Simulation summary

Q: What does DD-PBE0 on HSE06 geometries give for a complex of an Al vacancy and Mg incorporated on the Al sublattice (V_Al–Mg_Al) in alpha-Al₂O₃ (charge -1, spin 1/2, about C1 symmetry, nucleus: Al with 6 O at 1.76 to 2.08 Å, 1.92 Å from the atom with the most spin) (remark: the ground state is unsure; the isotropic part lacks core polarization)?
A: The isotropic ²⁷Al hyperfine coupling a is -16.1 MHz and the axial ²⁷Al hyperfine coupling b (A∥ = a + 2b) is 1.38 MHz.